DFT results

1. Br1 Ca1 I2 K1 (P2_1/m, #11): PET-MAD-S 1.6 (machine-learned potential) (remark: without LO-TO splitting) highest optical phonon frequency at Γ 226 1/cm
2. Mo1 Ta1 W4 (P-3m1, #164): PBEsol (remark: without LO-TO splitting) highest optical phonon frequency at Γ 249 1/cm
3. Ag1 Co3 Cu2 (P3m1, #156): PBEsol (remark: without LO-TO splitting) highest optical phonon frequency at Γ 307 1/cm
4. As1 In3 P2 (P6_3mc, #186): PBEsol (remark: without LO-TO splitting) highest optical phonon frequency at Γ 326 1/cm
5. Co3 Ni1 Pd3 (R3m, #160): PET-OMat-S (machine-learned potential) (remark: without LO-TO splitting) highest optical phonon frequency at Γ 256 1/cm
6. Fr1 I2 K1 (R-3m, #166): PET-MAD-S 1.6 (machine-learned potential) (remark: without LO-TO splitting) highest optical phonon frequency at Γ 100 1/cm
7. ordered CaSnAs0.5P0.5 (P4mm, #99): PET-OMAD-S (machine-learned potential) (remark: without LO-TO splitting) highest optical phonon frequency at Γ 335 1/cm
8. Au3 Bi1 In2 (Cmcm, #63): PBEsol (remark: without LO-TO splitting) highest optical phonon frequency at Γ 169 1/cm
9. Ge2 Si2 Y3 (C2/m, #12): PBEsol (remark: without LO-TO splitting) highest optical phonon frequency at Γ 405 1/cm
10. Ba3 Lu2 O6 (I4/mmm, #139): PBEsol (remark: without LO-TO splitting) highest optical phonon frequency at Γ 578 1/cm
11. Sr3SeTe2 (Immm): PBEsol (remark: without LO-TO splitting) highest optical phonon frequency at Γ 142 1/cm
12. As1 N2 S2 Y6 (C2/m, #12): SevenNet-0 (machine-learned potential) (remark: without LO-TO splitting) highest optical phonon frequency at Γ 317 1/cm
13. In2 Sb1 Ti5 (I4/mmm, #139): PET-OMAD-S (machine-learned potential) (remark: without LO-TO splitting) highest optical phonon frequency at Γ 250 1/cm
14. Ba5 Mg1 (C2/m, #12): PBEsol (remark: without LO-TO splitting) highest optical phonon frequency at Γ 158 1/cm
15. Ag3 Au2 La3 (P-62m, #189): PBEsol (remark: without LO-TO splitting) highest optical phonon frequency at Γ 132 1/cm
16. MgCdZnSe3 (P63mc): PBEsol (remark: without LO-TO splitting) highest optical phonon frequency at Γ 317 1/cm